At the PBEsol ΔSCF on r²SCAN+rVV10 geometries level, an N atom (in C6H18N3Zr; bonded to 2 C and Zr) of the adsorbed product of the step Zr(NMe2)4 → Zr(NMe2)3* + NMe2* on pristine TiN (100) facet (adsorbed at a surface density of 0.86 × 10¹⁴ per cm²) (remark: not checked against measurements; the program warned about the relaxation's electronic state; the product may have lower forms; the hole is probably overscreened in this small cell) shows a N 1s XPS chemical shift vs. N bonded to 2 C and Zr in gas-phase Zr[N(CH3)2]4 (adsorbate-free surface work function added) of -1.10 eV.

At the harmonic transition-state theory on optB88-vdW//rev-vdW-DF2 level, the surface reaction HCOOH* → HCO* + OH* on the (111) facet of Ir precovered with 1.9 acac nm⁻² (1.61 nm² cell, acac: acetylacetonate) (remark: the same calculation in rev-vdW-DF2 missed its lab check on clean surfaces' barriers; any barrier to entering the layer is left out) shows a log₁₀ of the reaction probability per gas-surface collision at 300 °C, without blocking by the layer of -0.6.

At the PBEsol ΔSCF on r²SCAN+rVV10 geometries level, a Cl atom (bonded to Ta of the surface; one of 2 alike) of reacted SOCl2 (split into OS (on Ta) and 2 × Cl (on Ta)) on clean, distorted cubic TaN(100) surface (adsorbed at a surface density of 0.65 × 10¹⁴ per cm²) (remark: not checked against measurements; the thin slab distorts; the surface is metastable, as it has a lower form; the slab is probably too thin, so it may be 0.4 eV off; other products may be lower) shows a Cl 2p3/2 BE shift (after adding the work function of the surface without adsorbates, reference: Cl attached to S in SOCl2 vapor) of -4.66 eV.

According to ωB97M-V/SMD//B3LYP-D4, HF-mediated Si–Ge bond scission in the SiGe model cluster Si(OH)F2-GeH3 in water (3 additional explicit water molecules, 1 M etchant, associative mechanism) (remark: this method missed its lab check) has an Eel(reactant complex) − Eel(separated reactants) of -30.6 kJ mol⁻¹, an electronic energy ΔE of transition state 1 (2 hydrogen transfers and Si–F bond formation) referenced to the free reactants of -17.2 kJ mol⁻¹, an electronic energy of the adduct intermediate relative to the separated reactants of -49.2 kJ mol⁻¹, an electronic energy of the second transition state (Si–Ge bond breaking with 2 hydrogen transfers) with respect to the isolated reactants of 24.1 kJ mol⁻¹ and an electronic energy of the product complex relative to the isolated reactants of -121.8 kJ mol⁻¹.